Within PBEsol, γ-TiAl in P4/mmm is found to have a B0 of 121 GPa. As measured, TiAl (γ, P4/mmm) has a bulk modulus of 110 GPa (298 K).

Within GAM, tetragonal Cu1 Ga2 Ru1 in P4/mmm is found to have a near-Fermi-level density of states (DOS, window half-width ≈ 0.2 eV) of 0.460 states/eV per atom and a Fermi-surface average of vF of 5.558 10⁵ m/s.

monoclinic C2 Cr1 N4 Nb4 V1 in Cm (under biaxial strain of -1.5% in the (100) plane) was studied in AM05, where its near-Fermi-level density of states (DOS, window half-width ≈ 0.4 eV) equals 0.387 states/eV per atom.

tetragonal Ag2 Mg1 S4 Sn1 in P-42m (under biaxial strain of -2% in the (001) plane) was studied in r²SCAN+D3(BJ)-ATM, where its volume per atom equals 23.2 Å3/atom.